With OFR2, we obtain for Zn6S2SeTe3 (Cm) a calculated band gap of 1.10 eV. With HSE12, we obtain for neutral V_Rh in Ba5RhAu2 (Pbam) (supercell size: 32 atoms) a DOS near E_F (about ±0.4 eV) of 0.605 states/eV per atom. With DSH, we obtain for a neutral Rb vacancy in Cs2RbGaF6 (Fm-3m) (40-atom cell) a calculated maximum gap around the Fermi energy of 9.335 eV, a calculated energy gap between occupied and unoccupied states of 1.928 eV, a total magnetic moment per cell of 1 μ_B and a largest atomic spin magnetic moment of 0.447 μ_B. Calculations on a two-dimensional structure of TaCoTe5 (Cmcm) (2-layer-thick film) with DFT (PBEsol) yield an electron work function of 4.97 eV. Calculations on a sheet of Mn2SSe2 (R-3m) (2 layers) with rVV10 yield an electron work function of 5.40 eV. With DFT (r2SCAN), we obtain for RbCuCl3 (rubidium copper trichloride) (I4/mcm) a heat of formation of -1.36 eV atom⁻¹. With PBEsol+D3(BJ), we obtain for Bi_Sn in SnS2 (tin(IV) sulfide) (I-42d) (substitution level 1/10) (remark: doubtful: it includes the strain energy of another functional's geometry) a substitutional energy of 1.73 eV. With DFT (PBEsol), we obtain for Ag3Al (P-6m2) a calculated band gap of 0.00 eV. Calculations on the (110) face of Co2Pt2NiAl (P4mm) (slab thickness = 7.6 Å) with HSE03 yield a calculated band gap of 0.00 eV. With DFT (r2SCAN), we obtain for the (110) face of Tl2RuCl2Br4 (C2/m) (slab thickness = 5.7 Å) a conduction band minimum below the vacuum level of 5.91 eV. Calculations on the (010) face of ZrTi2Nb6 (C2/m) (slab thickness = 4.6 Å) with DFT (r2SCAN) yield an electron work function of 4.31 eV. With r2SCAN+SOC, we obtain for the (110) face of Pd2B (Pnnm) (slab thickness = 10.4 Å) a calculated band gap of 0.00 eV. With DFT (r2SCAN), we obtain for Y2GeAs (Cmcm) a lattice parameter a of 4.205 Å, a lattice parameter b of 22.54 Å, a lattice constant c of 4.030 Å, a crystal density of 5.657 g/cm³, a mean NN distance of 2.802 Å and a shortest nearest-neighbor distance of 2.781 Å. With mBEEF, we obtain for the (110) face of Cr4Fe5 (I4/mmm) (slab thickness = 11.8 Å) a total magnetic moment per atom of 1.31 μ_B/atom. Calculations on La3GaAl4O12 (Cm) with hybrid DFT (HSE06) yield a volume per atom of 13.3 Å³ per atom. Calculations on neutral B_i in NbPt3 (I4/mmm) (supercell size: 36 atoms, chemical potential limit: Pt-rich) with hybrid DFT (HSE06) (remark: doubtful: it includes the strain energy of another functional's geometry) yield a formation energy E_f of 1.05 eV. With MACE-MPA-0 (machine-learned potential), we obtain for Se substituting for O in Si2N2O (Cmc21) (1 in 12) a substitutional energy of 5.39 eV. Calculations on GeBiTe3 (P-31m) with r2SCAN+D3(BJ) yield a volume per atom of 34.1 Å³ per atom. With hybrid DFT (HSE06), we obtain for Ti5Co6Cu (C2/m) a DOS near E_F (about ±0.4 eV) of 0.425 states/eV per atom. With hybrid DFT (HSE06), we obtain for Sb_Rh in L12 TaRh3 (Pm-3m) (substitution level 1/24) a DOS near E_F (about ±0.4 eV) of 0.349 states/eV per atom. Calculations on the (010) face of Zr2Pt2Ga (C2/c) (slab thickness = 11.2 Å) with PET-OMat-S (machine-learned potential) yield a surface energy σ of 1.54 J/m^2. Calculations on the (010) face of Pd3Cu2In (Cmmm) (slab thickness = 18.5 Å) with DFT (PBEsol) yield a calculated band gap of 0.00 eV. With mTASK, we obtain for the (11-20) face of Hf2CN4 (P-3m1) (slab thickness = 3.5 Å) an E_vac − E_VBM of 4.52 eV. Calculations on AlGe2Sb (I-42d) with hybrid DFT (HSE06) yield an electron effective mass m* of 0.15 mₑ.